Computed values

The band of the skeletal bend at N bonded to two C and Hf (mixed with the skeletal bend at Hf bonded to five N; the higher in wavenumber of 2 such; 2 modes per cell) at the reacting site after the step N-H* + Hf(NEtMe)4 → N-Hf(NEtMe)3* + HNEtMe on α-cristobalite SiO2(101) with a surface NH2 density of 4.9 nm⁻² (1.6 nm² cell) was studied in DFT (PBEsol) (remark: not checked against measurements; one of several forms of this termination; the product may have lower forms), where its infrared intensity (per cell, field normal to the surface) equals 15 km/mol.
The reaction [C4H4N]* + Hf(NMe2)4 → NMe2* + [C4H4N]Hf(NMe2)3 (Hf(NMe2)4 = tetrakis(dimethylamido)hafnium) at a full inhibitor layer of pyrrole (bound by pyrrole + OH* → C4H4N* + H2O; 3.3 per nm²) on amorphous HfO2 with 6.7 OH/nm² (1.19 nm² cell) was studied in optB88-vdW//r2SCAN+rVV10 (remark: not checked against measurements; in the adsorbed product the ligand only bridges to the surface; one patch of a glass that a learned potential made; other bonds change too), where its reaction energy (from the separated reactants to the adsorbed products) equals -0.72 eV.
the elementary step SiClCH3* → CH3* + SiCl* on Si-terminated RhSi(011) in the MnP structure (b < a < c setting) was studied in r2SCAN+rVV10//rev-vdW-DF2 (remark: the same calculation in rev-vdW-DF2 missed its lab check), where its activation barrier from the adsorbed reactant equals 1.00 eV.
lithium- and tantalum-codoped wurtzite AlN, with 4.17% and 4.17% of cation sites occupied, respectively (stress-free, one quasi-random Al44Li2Ta2N48 cell, single domain) was studied in DFT-LDA (remark: the same calculation in r2SCAN+rVV10 missed its lab check), where its piezoelectric constant d33 equals 8.7 pm/V, its piezoelectric constant d31 equals -3.4 pm/V, its piezoelectric constant d15 equals -3.1 pm/V and its piezoelectric constant d33,f of a clamped film (along c) equals 6.21 pm/V.
Within optB88-vdW//rev-vdW-DF2, NbBr4 surface species on a NbSi2(10-12) slab with silicon termination (remark: the same calculation in rev-vdW-DF2 missed its lab check) is found to have an adsorption energy (negative if bound) of -3.16 eV and a formation energy (against Nb(s), HBr(g) and H2(g)) of -6.06 eV.
Substitutional palladium on the gallium site (Pd_Ga) in wurtzite GaN (net spin 2 μB at charge -1 and 1 μB at charge -2) was studied in DFT (r2SCAN) (remark: one charge would lose its carrier to a band; the carrier changes its orbital on the way; from an extrapolated curve; such barriers missed their lab check, and real ones can be far lower), where its classical capture barrier from the configuration-coordinate curves (hole capture at charge -2) equals 1.86 eV.
SiH3(NiPr2) on the bare surface of amorphous InGaZnO4 (coverage 0.86 per nm², intact) was studied in ωB97M-V//r2SCAN+rVV10 (remark: not checked against measurements; partly dissociated, with a bond stretched by over 18%; one small patch, and a learned potential made the glass; at best metastable, as a reacted form is lower in r2SCAN+rVV10; a bond of the surface opens), where its adsorption energy (negative if bound) equals -1.72 eV.
Within PBEsol ΔSCF on r2SCAN+rVV10 geometries, an O atom (in C4H10AlO; bonded to C and Al, and to Ru of the surface) of reacted AlMe2(OiPr) (split into C4H10AlO (on Ru) and CH3 (on Ru)) on pristine ruthenium (0001) substrate (coverage 0.99 per nm²) (remark: its lab check passed, but had no case like this; other products may be lower) is found to have a core-level O 1s binding energy (from the Fermi level, calibrated to one measured line) of 531.27 eV.
the gas-phase dissociative ionization e⁻ + NbF2 → NbF + F⁺ + 2 e⁻ was studied in PBE0-D3(BJ)//ωB97X-D3(BJ) (remark: not checked against measurements), where its thermochemical threshold energy at 0 K equals 23.88 eV.
surface decomposition of SiH3N(CH3)2* to SiH2N(CH3)2* + H* on the Si termination of TaSi2(10-12) was studied in rev-vdW-DF2 (remark: this method missed its lab check), where its activation barrier from the adsorbed reactant equals 0.10 eV and its energy of the transition state relative to the gas-phase reactant equals -1.55 eV.
the aqueous equilibrium [TeO(OH)5]⁻ + C2H2O4 ⇌ [TeO(C2O4)(OH)3]⁻ + 2 H2O (ligand, in any protonation state: oxalate) was studied in PBE0-D3(BJ)/SMD//B3LYP-D4 with no outer waters (remark: not checked against measurements, and ωB97M-V/SMD's mean absolute error on binding constants is 8.1 log units), where its log10 of the equilibrium constant at 25 °C equals 6.6.
Within optB86b-vdW on r2SCAN geometries, molybdenum diffusion by exchange with a vacancy in cubic RuTi [Pm-3m] (on Ru's site, paired with a vacancy of Ru) (remark: the same calculation in r2SCAN missed its lab check; an upper bound) is found to have an activation energy of diffusion at a fixed vacancy concentration of 4.18 eV.
Within hybrid DFT (HSE06), wurtzite GaN with 33.3% Sc on the cation sublattice, the Sc atoms occupying only every other basal plane (stress-free, Ga32Sc16N48 cell) (remark: not checked against measurements) is found to have a longitudinal sound speed along c at open circuit of 7.42 km/s.
a near-interface As dangling-bond trap with Al, Ga and In back bonds (one of each) for Al2O3 on As-terminated In0.5Ga0.5As(001) (1.0 Å into the In0.5Ga0.5As from interface 2, the lower As-terminated (001) face of In0.5Ga0.5As against Al2O3, total charge 0, reaction: As• + NH3 → As-NH2 + H) was studied in hybrid DFT (HSE06) (remark: one path at one site in one model; the dangling bond's spin starts on another atom; the bonds that change differ from those named; the released atom ends up bonded, not free; not checked against measurements), where its forward barrier equals 1.07 eV, its reverse barrier equals 1.38 eV and its reaction energy (final less initial state) equals -0.31 eV.
the bimolecular gas-phase exchange BCl3 + SiH2Cl2 → BHCl2 + SiHCl3 was studied in CCSD(T)//ωB97X-D3(BJ) (remark: not checked against measurements), where its activation enthalpy at 298 K (from separated reactants, singlet path) equals 99.3 kJ/mol.
Within DFT-LDA, a 3-layer stack of MoSi2N4 in AbBcBbA CaAbAaC AcCbCcA stacking (sites lettered from the bottom, anions in capitals) (remark: not checked against measurements; the LDA lacks long-range dispersion) is found to have an interlayer binding energy (per interface) of 10.51 meV/Å².
the PbS⁻ + S dissociation channel of electron attachment to an isolated PbS2 molecule was studied in CCSD(T)//ωB97X-D3(BJ) (remark: not checked against measurements), where its thermochemical threshold energy at 0 K equals 0.63 eV.
Within hybrid DFT (HSE06), the Se adatom on freestanding monolayer 2H-WSe2 under 4% biaxial tensile strain is found to have a most stable charge with Fermi level in mid gap of 0.00 e and an only stable charge of 0.00 e.
Within r2SCAN+rVV10, polar orthorhombic (space group No. 29) ZrO2 co-substituted with Gd (6.25% of cation sites) and Si (3.12% of cation sites) plus compensating O-site vacancies (1.56% of O sites) (stress-free, one quasi-random Zr29Gd2SiO63 cell, uniform polarization reversal with oxygen crossing the cation planes, through Pbcm) (remark: this method missed its lab check; real films switch at far lower fields) is found to have an intrinsic coercive field from the path's steepest slope (forward) of 15.6 MV/cm and an intrinsic coercive field from the path's steepest slope (backward) of 17.4 MV/cm.
the gas-phase dissociative electron attachment e⁻ + CF2BrCF2Br → CF2Br⁻ + CF2Br (parent molecule: 1,2-dibromotetrafluoroethane) was studied in ωB97M-V//ωB97X-D3(BJ) (remark: not checked against measurements), where its thermochemical threshold energy at 0 K equals 1.46 eV.
La-substituted wurtzite AlN (16.7% cation-site substitution) ((0001) film at -1% biaxial strain, one quasi-random Al40La8N48 cell, uniform polarization reversal through the layered hexagonal structure) was studied in DFT-LDA (remark: the same calculation in r2SCAN+rVV10 missed its lab check; real films switch at far lower fields), where its intrinsic coercive field from the path's steepest slope (forward) equals 45.4 MV/cm and its intrinsic coercive field from the path's steepest slope (backward) equals 45.5 MV/cm.
the reaction AlI* + H* → Al* + HI* on Mo(321) was studied in optB88-vdW//rev-vdW-DF2 (remark: the same calculation in rev-vdW-DF2 missed its lab check; no saddle, and the path may rise further; the top lies below the separated reactants or products), where its energy of the proposed path's top above the separately adsorbed reactants equals 1.87 eV.
The reaction SiH2Cl2(g) → SiHCl2* + H* (dissociative adsorption) at two top atoms that surface each other across a trough (bare Si and bare Si) on H-covered Si(110) surface, apart from the reacting sites (1.25 nm² cell) was studied in rev-vdW-DF2//r2SCAN+rVV10 (remark: r2SCAN+rVV10 missed its lab check on barriers; a barrierless path may exist), where its activation barrier (from the adsorbed state) equals -0.04 eV, its transition-state energy (relative to the separated reactants) equals -0.32 eV, its reverse barrier equals 2.02 eV and its overall barrier (largest rise from any state to a later one) equals 0.00 eV.
Within RPBE//r2SCAN+rVV10, the reaction Hf(PEt3)* + 4 F* → Hf vacancy + HfF4(PEt3)(g) at a top Hf atom (originally bonded to 6 F) on HfF4(100) (1.52 nm² cell) (remark: not checked against measurements) is found to have a desorption energy of the etch product of 0.70 eV.